DFT results

r2SCAN meta-GGA gives tetragonal intermetallic MgMoNi<sub>6</sub> [P4/mmm] an avg. Bader charge (Mg) of 1.59 e, an avg. Bader charge (Mo) of 0.79 e and an avg. Bader charge (Ni) of -0.40 e.
r2SCAN meta-GGA gives CaIr4Ge6 [I-42m] an avg. Bader charge (Ca) of 1.44 e, an avg. Bader charge (Ir) of -0.94 e and an avg. Bader charge (Ge) of 0.39 e.
r2SCAN meta-GGA gives hexagonal TiCrC<sub>2</sub> (titanium chromium carbide) [P6<sub>3</sub>/mmc] an avg. Bader charge (Ti) of 1.77 e, an avg. Bader charge (Cr) of 1.32 e and an avg. Bader charge (C) of -1.55 e.
r2SCAN meta-GGA predicts that cubic PtRh<sub>2</sub>S<sub>4</sub> (platinum rhodium sulfide) [Fd-3m] has an avg. Bader charge (Pt) of 0.22 e, an avg. Bader charge (Rh) of 0.58 e and an avg. Bader charge (S) of -0.34 e.
r2SCAN+rVV10 predicts that triclinic C<sub>12</sub>H<sub>13</sub>N<sub>3</sub> [P-1] has an avg. Bader charge (C) of 0.27 e, an avg. Bader charge (H) of 0.06 e and an avg. Bader charge (N) of -1.32 e.
r2SCAN+rVV10 predicts that orthorhombic CsCuGd<sub>2</sub>S<sub>3</sub>Te [Cmcm] has an avg. Bader charge (Cs) of 0.79 e, an avg. Bader charge (Gd) of 1.86 e, an avg. Bader charge (Cu) of 0.46 e, an avg. Bader charge (Te) of -1.25 e and an avg. Bader charge (S) of -1.24 e.
r2SCAN meta-GGA predicts that orthorhombic Au<sub>2</sub>CuSi (gold copper silicide) [Imm2] has an avg. Bader charge (Au) of -0.41 e, an avg. Bader charge (Cu) of 0.19 e and an avg. Bader charge (Si) of 0.64 e.
r2SCAN+rVV10 gives rhombohedral Rb<sub>3</sub>PbPu<sub>3</sub>S<sub>8</sub> (rubidium lead plutonium sulfide) [R-3m] an avg. Bader charge (Rb) of 0.82 e, an avg. Bader charge (Pb) of 1.02 e, an avg. Bader charge (Pu) of 1.93 e and an avg. Bader charge (S) of -1.16 e.
r2SCAN meta-GGA gives orthorhombic intermetallic ScTi<sub>5</sub>In<sub>6</sub> [Immm] an avg. Bader charge (Sc) of 1.29 e, an avg. Bader charge (Ti) of 0.86 e and an avg. Bader charge (In) of -0.93 e.
r2SCAN+rVV10 gives hexagonal FrSnP (francium tin phosphide) [P6<sub>3</sub>mc] an avg. Bader charge (Fr) of 0.69 e, an avg. Bader charge (Sn) of 0.40 e and an avg. Bader charge (P) of -1.09 e.
r2SCAN+U predicts that rhombohedral MnO<sub>12</sub>P<sub>3</sub>Ti<sub>2</sub> [R-3c] has an avg. Bader charge (Mn) of 1.63 e, an avg. Bader charge (Ti) of 2.35 e, an avg. Bader charge (P) of 3.91 e and an avg. Bader charge (O) of -1.50 e.
r2SCAN meta-GGA gives tetragonal La<sub>2</sub>CoNi<sub>3</sub>P<sub>4</sub> (lanthanum cobalt nickel phosphide) [P-4m2] an avg. Bader charge (La) of 1.56 e, an avg. Bader charge (Co) of 0.14 e, an avg. Bader charge (Ni) of -0.06 e and an avg. Bader charge (P) of -0.77 e.